Formula & Symmetry & Case & Functional & Remark & Result \\
\hline
rhombohedral Lu$_8$O$_8$H$_7$F & R3m & - & DFT-r2SCAN & - & hole mass (harmonic mean over directions) 1.186 m_e; energy of mixing from LuOF and LuOH in the R-3m structure 4.460 meV/atom \\
Pd4Cu & I4/mmm & (110) surface, 3.9 Å film & r²SCAN+D3(BJ) & - & work function 5.03 eV \\
tetragonal Ag$_4$SSe & P4mm & Pb dopant on an Ag site, 1 of 16 replaced & DFT-PBEsol & - & substitution energy 0.35 eV \\
orthorhombic Y$_2$ScInN$_4$ & Pmm2 & P dopant on a N site (next to 3 In, 2 Sc and 1 Y), 1 of 16 replaced & DFT-PBEsol & - & substitution energy 1.68 eV \\
monoclinic ScPb$_2$BiO$_6$ & P2$_1$/c & Sb dopant on a Bi site, 1 of 4 replaced & r²SCAN+rVV10 & - & calculated widest gap near the Fermi level 1.723 eV; calculated gap between filled and empty levels 1.723 eV \\
tetragonal Ba$_2$MgAu & P4/mmm & - & DFT-PBEsol & - & elastic constant C33 30.52 GPa; elastic constant C44 15.49 GPa; Poisson's ratio (Hill average) 0.288; longitudinal speed of sound in a polycrystal 2.642 km/s; transverse speed of sound in a polycrystal 1.443 km/s; elastic Debye temperature 147.3 K \\
rhombohedral Ti$_7$Ni$_6$ & R$\bar{3}$m & - & HISS & - & calculated band gap 0.00 eV \\
TiCo$_2$Al$_2$ & - & thin (100)-oriented layer, ~11 Å thick & DFT-r2SCAN & - & net moment 0.48 μB/atom \\
rhombohedral Hf$_2$NbCr$_2$C$_5$ & R3m & neutral vacancy on the Nb sublattice, 40-atom supercell & DFT-PBEsol & doubtful: the cells may differ in a second way, such as a distortion that only some of them made, so their differences needn't come from the stated change & net spin moment of the cell 5.142 μB \\
trigonal CsKNaP(10$\bar{1}$0) surface & P$\bar{3}$m1 & slab thickness = 13.5 Å & PET-OMat-S (machine-learned potential) & - & surface energy 0.31 J/m2 \\
tetragonal Al$_2$SbP & I$\bar{4}$2d & - & SevenNet-0 (machine-learned potential) & - & energy of formation -0.30 eV/atom \\
rhombohedral Cd$_3$Zn$_2$S$_2$Te$_3$(11$\bar{2}$0) surface & R3m & slab thickness = 6.4 Å & DFT-PBEsol & - & surface energy 0.25 J/m2 \\
6R-tantalum diselenide & R3m & I dopant on a Se site (site 3 of 4), 1 of 16 replaced & rVV10 & - & density of states within about 0.4 eV of the Fermi level 0.483 states/eV per atom \\
rhombohedral Y$_2$PtTe & R3m & - & HSEsol & - & density of states within about 0.2 eV of the Fermi level 0.251 states/eV per atom; mean Fermi velocity 4.252 10⁵ m/s \\
monoclinic tungsten monoboride & C2/c & Cd dopant on a W site, 1 of 14 replaced & DFT-r2SCAN & - & substitution energy 3.64 eV \\
PtPdTe$_4$ & - & thin (110)-oriented layer, thickness t ≈ 12 Å (ordered-cell indices), S substitution at the outermost Te sites & DFT-r2SCAN & - & work function 4.96 eV \\